| Compound | Symmetry | Case | Method | Result | experimental value |
|---|---|---|---|---|---|
| monoclinic GeSi3 | C2/m | at 2 gigapascals | GGA-PBEsol | wavenumber of the lowest-lying optical phonon at the Brillouin zone centre (negative if imaginary) 84.21 cm⁻¹ | - |
| cubic Ti4CN3 | Pm-3m | at 2.5 gigapascals | r2SCAN meta-GGA | wavenumber of the lowest-lying optical phonon at the Brillouin zone centre (negative if imaginary) 280.7 cm⁻¹ | - |
| trigonal Nb2WCN2 | P3m1 | - | MACE-MPA-0 (machine-learned potential) | wavenumber of the lowest-lying optical phonon at the Brillouin zone centre (negative if imaginary) 101.9 cm⁻¹ | - |
| rhombohedral Ge3Si | R-3m | +1.5% equibiaxial strain in (0001) | Tersoff (force field) | wavenumber of the lowest-lying optical phonon at the Brillouin zone centre (negative if imaginary) 74.48 cm⁻¹ | - |
| ZrTi2N3 | P-3m1 | - | DFT-LDA | wavenumber of the lowest-lying optical phonon at the Brillouin zone centre (negative if imaginary) 174.8 cm⁻¹ | - |
| hexagonal HgZnTe2 | P6_3mc | - | Stillinger-Weber (force field) | wavenumber of the lowest-lying optical phonon at the Brillouin zone centre (negative if imaginary) 26.37 cm⁻¹ | - |
| monoclinic TaNb2VC2 | Cm | - | MACE-MPA-0 (machine-learned potential) | wavenumber of the lowest-lying optical phonon at the Brillouin zone centre (negative if imaginary) 119.7 cm⁻¹ | - |
| hexagonal HfCu3 | P6_3/mmc | - | GGA-PBEsol | wavenumber of the lowest-lying optical phonon at the Brillouin zone centre (negative if imaginary) -42.46 cm⁻¹ | - |
| Au6BSi2 | P-62m | - | SevenNet-0 (machine-learned potential) | wavenumber of the lowest-lying optical phonon at the Brillouin zone centre (negative if imaginary) -64.66 cm⁻¹ | - |
| trigonal HfWVC3 | P-3m1 | at 5 gigapascals | MACE-MPA-0 (machine-learned potential) | wavenumber of the lowest-lying optical phonon at the Brillouin zone centre (negative if imaginary) 62.94 cm⁻¹ | - |
| BiP | R3m | - | r2SCAN meta-GGA | wavenumber of the lowest-lying optical phonon at the Brillouin zone centre (negative if imaginary) 159.7 cm⁻¹ | - |
| rhombohedral NaYAsBr | R3m | at 2 gigapascals | DFT-LDA | wavenumber of the lowest-lying optical phonon at the Brillouin zone centre (negative if imaginary) 87.58 cm⁻¹ | - |
| tetragonal HfTiSe4 | P-4m2 | - | MACE-MPA-0 (machine-learned potential) | wavenumber of the lowest-lying optical phonon at the Brillouin zone centre (negative if imaginary) -53.57 cm⁻¹ | - |
| Cs2NaNiF6 | Fm-3m | - | SevenNet-l3i5 (machine-learned potential) | wavenumber of the lowest-lying optical phonon at the Brillouin zone centre (negative if imaginary) 68.02 cm⁻¹ | - |
| orthorhombic magnesium aluminate | Imma | -1.2% equibiaxial strain in (010) | rigid-ion Morse (force field) | wavenumber of the lowest-lying optical phonon at the Brillouin zone centre (negative if imaginary) 217.3 cm⁻¹ | - |
| hcp copper | P6_3/mmc | +2% equibiaxial strain in (0001) | GGA-PBEsol | wavenumber of the lowest-lying optical phonon at the Brillouin zone centre (negative if imaginary) 117.1 cm⁻¹ | - |
| trigonal Hg2SSe | P3m1 | uniaxial strain ∥ [0001]: +2%, transverse dimensions constant | Stillinger-Weber (force field) | wavenumber of the lowest-lying optical phonon at the Brillouin zone centre (negative if imaginary) 50.01 cm⁻¹ | - |
| Cs2SeBr6 | Fm-3m | +1.2% uniaxial strain along [111] | GGA-PBEsol | wavenumber of the lowest-lying optical phonon at the Brillouin zone centre (negative if imaginary) 36.31 cm⁻¹; mean electronic dielectric constant ε∞ 4.459; polarization-averaged long-wavelength refractive index 2.112; refractive index difference ne − no -0.023 | - |
| orthorhombic Li2BiNbO6 | Amm2 | - | MACE-MPA-0 (machine-learned potential) | wavenumber of the lowest-lying optical phonon at the Brillouin zone centre (negative if imaginary) 61.50 cm⁻¹ | - |
| zinc-blende aluminum nitride | - | +2% equibiaxial strain in (111) | vdW-DF-C09 | wavenumber of the lowest-lying optical phonon at the Brillouin zone centre (negative if imaginary) 614.9 cm⁻¹ | - |
| orthorhombic WMoSe4 | Pmma | +2% equibiaxial strain in (100) | PBE+D3(BJ) | wavenumber of the lowest-lying optical phonon at the Brillouin zone centre (negative if imaginary) 26.57 cm⁻¹; mean electronic dielectric constant ε∞ 13.94; polarization-averaged long-wavelength refractive index 3.734 | - |
| hexagonal Li6PBi | P-6m2 | under biaxial strain of +1.5% in the (0001) plane, other dimensions fixed | PET-OMAD-S (machine-learned potential) | wavenumber of the lowest-lying optical phonon at the Brillouin zone centre (negative if imaginary) 74.85 cm⁻¹ | - |
| orthorhombic Ti2TaCu6Pt3 | Pmm2 | - | PET-OMat-S (machine-learned potential) | wavenumber of the lowest-lying optical phonon at the Brillouin zone centre (negative if imaginary) 46.80 cm⁻¹ | - |
| HfO2 | P42/nmc | -2% biaxial strain in the (001) plane | GGA-PBEsol | wavenumber of the lowest-lying optical phonon at the Brillouin zone centre (negative if imaginary) 113.8 cm⁻¹; mean electronic dielectric constant ε∞ 5.129 | unstrained HfO2 (phase not stated): electronic permittivity = 4 (from refractive index squared) |
| full-Heusler NbFe2Al | - | -0.75% equibiaxial strain in (001) | GGA-PBEsol | wavenumber of the lowest-lying optical phonon at the Brillouin zone centre (negative if imaginary) 236.8 cm⁻¹ | - |
| rhombohedral ScInN2 | R-3m | - | GGA-PBE | wavenumber of the lowest-lying optical phonon at the Brillouin zone centre (negative if imaginary) 97.44 cm⁻¹ | - |
| hexagonal Ti2Ga | P6_3/mmc | at 2.5 gigapascals | PET-OMat-S (machine-learned potential) | wavenumber of the lowest-lying optical phonon at the Brillouin zone centre (negative if imaginary) 95.49 cm⁻¹ | - |
| orthorhombic LiTi2N3 | Cmcm | - | GGA-PBEsol | wavenumber of the lowest-lying optical phonon at the Brillouin zone centre (negative if imaginary) -293.7 cm⁻¹ | - |
| rhombohedral germanium carbide | R-3m | - | DFT-LDA | wavenumber of the lowest-lying optical phonon at the Brillouin zone centre (negative if imaginary) 132.8 cm⁻¹ | - |
| InGa2AlAs4 | P-4m2 | -2.4% uniaxial strain along [100] | GGA-PBEsol | wavenumber of the lowest-lying optical phonon at the Brillouin zone centre (negative if imaginary) 49.30 cm⁻¹ | - |
| monoclinic TaNb5C2N4 | C2/m | - | PET-OMAD-S (machine-learned potential) | wavenumber of the lowest-lying optical phonon at the Brillouin zone centre (negative if imaginary) -70.15 cm⁻¹ | - |
| Fe3Co2Pt7 | P-4m2 | - | MACE-MPA-0 (machine-learned potential) | wavenumber of the lowest-lying optical phonon at the Brillouin zone centre (negative if imaginary) 69.10 cm⁻¹ | - |